Compound  Space group  Method  Orientationally averaged effective hole mass (harmonic average) [m0]  Highest spin moment of any atom [Bohr magnetons]
MoZnInF6  P312  r²SCAN  3.146  1.994